DFT (PBEsol) run on (10-10)-oriented SnTi₂ surface (space group P6₃/mmc), 8.1 Å film (remark: doubtful) finished: mean density of states in a window of roughly ±0.2 eV centred on E_F = 1.229 states/eV per atom
DFT (PBEsol) run on La8FeGa2 (space group P-1) finished: mean density of states in a window of roughly ±0.4 eV centred on E_F = 0.997 states/eV per atom
TASK run on Al₇As₄P₃ (space group P1), point defect V_Al× (site 6 of 7), 28-atom cell (remark: doubtful: the moment doesn't fit the electron count, so bands are partly filled on this k-mesh) finished: net spin magnetic moment per cell = 2.328 μB, largest local spin magnetic moment μ_spin = 0.342 μB
PET-OMat-S (machine-learned potential) run on Ni₂Ta₅V (space group P-4m2) finished: incompressibility = 192 GPa
MGGAC run on Co₃O₆Y (space group C2/m), point defect Ir_Co (site 1 of 2), 1 in 9 finished: calculated widest band gap in the vicinity of the Fermi level = 1.939 eV, calculated highest occupied to lowest unoccupied eigenvalue gap = 1.939 eV
EV93 run on Bi₄TeY₅ (space group I4/m), point defect Y_Bi×, 30-atom cell finished: mean density of states in a window of roughly ±0.4 eV centred on E_F = 0.473 states/eV per atom
HSE06 hybrid DFT run on Cu₂Ga₉Y₃ (space group C2/m), point defect V_Ga× (6-fold site), 28-atom cell finished: mean density of states in a window of roughly ±0.4 eV centred on E_F = 0.281 states/eV per atom
r2SCAN+SOC run on (100)-oriented Cu₂Sc₂Sn surface (space group P4/mbm), 7.1 Å film (remark: doubtful) finished: mean density of states in a window of roughly ±0.2 eV centred on E_F = 0.702 states/eV per atom
DFT (PBEsol) run on CrIrTi₂ (space group Fm-3m), vanadium substitutional on Cr, 12.5% V finished: mean density of states in a window of roughly ±0.4 eV centred on E_F = 0.892 states/eV per atom, spin polarization P close to the Fermi level = -31.58 %, net spin magnetic moment per cell = 5.936 μB, largest local spin magnetic moment μ_spin = 1.546 μB
r2SCAN meta-GGA run on AlCuTi₂ (space group P3m1), point defect V_Al× (next to 6 Al, 3 Cu and 3 Ti), 32-atom cell finished: mean density of states in a window of roughly ±0.4 eV centred on E_F = 0.912 states/eV per atom
HISS run on (001)-oriented Ca₂MgS₃ surface (space group Immm), 11.6 Å film finished: valence band maximum below the vacuum level = 5.1 eV
HSE06 hybrid DFT run on Al₃MnSc₃Si₂ (space group P31m), point defect Ge_Si, 1 in 6 (remark: not the ground state) finished: mean density of states in a window of roughly ±0.4 eV centred on E_F = 0.410 states/eV per atom, spin polarization P close to the Fermi level = -16.20 %, net spin magnetic moment per cell = 8.971 μB, largest local spin magnetic moment μ_spin = 3.550 μB
MACE-MPA-0 (machine-learned potential) run on Y8PSe4S3 (space group R-3m), neutral Se vacancy (site 2 of 2), 32-atom cell, from the pure elements finished: formation enthalpy = 3.8 eV
r2SCAN meta-GGA run on F₂MgMnO₈P₂V (space group P-1) finished: largest local spin magnetic moment μ_spin = 3.803 μB
PET-OMat-S (machine-learned potential) run on AgGaGeSe4 (space group I-4), neutral Ag vacancy, 56-atom cell, from the pure elements finished: formation enthalpy = 0.6 eV
r2SCAN meta-GGA run on CN₃Nb₂V₂ (space group P3m1) finished: unit-cell parameter a = 2.906 Å, unit-cell edge length c = 10.64 Å, volumetric mass density = 7.289 g cm⁻³, mean nearest-neighbour distance = 2.108 Å, smallest interatomic separation = 2.061 Å
r2SCAN+D3(BJ) run on Al₂CuO₄ spinel finished: mean density of states in a window of roughly ±0.4 eV centred on E_F = 0.424 states/eV per atom, spin polarization P close to the Fermi level = -97.00 %, largest local spin magnetic moment μ_spin = 0.673 μB
r2SCAN meta-GGA run on MnO₃Sc (space group P2₁/c), point defect S_O (site 1 of 3), 1 in 24 (remark: not the ground state) finished: net spin magnetic moment per cell = 32 μB, largest local spin magnetic moment μ_spin = 3.492 μB
r2SCAN+D4 run on ordered Ga₀.₇₅Al₀.₂₅As (space group R3m), point defect V_As× (site 7 of 8), 48-atom cell, from the pure elements (remark: doubtful: it includes the strain energy of another functional's geometry) finished: formation enthalpy = 3.9 eV
DFT (PBEsol) run on Ni3CuAl4 (space group Im-3m), neutral Ni vacancy, 32-atom cell finished: mean density of states in a window of roughly ±0.4 eV centred on E_F = 0.351 states/eV per atom
HSE06 hybrid DFT run on AsIn₇P₆ (space group P1), point defect Si_P (site 1 of 3), 1 in 18 (remark: doubtful: the k-mesh, or the interpolation on it, may be too coarse) finished: calculated widest band gap in the vicinity of the Fermi level = 1.079 eV
HSE06 hybrid DFT run on AgCl₆Cs₂Pb (space group I4/m) finished: mean density of states in a window of roughly ±0.4 eV centred on E_F = 0.147 states/eV per atom
PET-OMat-S (machine-learned potential) run on B₈FeMo₆V (space group Cm) finished: G_Hill = 148.7 GPa, VRH Young's modulus = 380.2 GPa, maximum phonon frequency at Γ (simulation cell) = 749.4 1/cm, formation energy referenced to the Pm phases of VMo₃B₄ and FeMo₃B₄ = 6.784 meV/atom, Hill-averaged Poisson ratio = 0.278, v_L (polycrystal) = 7.790 km/s
r2SCAN meta-GGA run on (010)-oriented AsPt₂SnSr surface (space group P2₁/m), 6.7 Å film finished: workfunction = 3.9 eV
DFT (PBEsol) run on Al₆TaV (space group P4/mmm) finished: E_f = -0.3 eV/atom
mBEEF run on Heusler ScPd2Al (space group Fm-3m), (110) surface, 4.5 Å film finished: workfunction = 3.8 eV
HISS+SOC run on (001)-oriented Lu₂O₅Zr surface (space group Cmcm), 10.7 Å film finished: calculated bandgap = 5.1 eV
r2SCAN meta-GGA run on GeTaY (space group P4/nmm), point defect Sb_Ge, 1 in 8 finished: mean density of states in a window of roughly ±0.4 eV centred on E_F = 0.700 states/eV per atom
r2SCAN meta-GGA run on (001)-oriented Cr₂W surface (space group I4/mmm), 8.8 Å film finished: calculated bandgap = 0.0 eV
DFT (PBEsol) run on Ge₄Sc₃ (space group Cmcm), point defect V_Ge× (next to 2 Ge and 7 Sc), 42-atom cell finished: mean density of states in a window of roughly ±0.4 eV centred on E_F = 0.433 states/eV per atom
HSEsol run on RuPt (space group P4/nmm), (110) surface, 7.6 Å film finished: calculated bandgap = 0.0 eV
DFT (PBEsol) run on Mn7FeB8 (space group Cm) finished: magnetization M = 0.9 μB/atom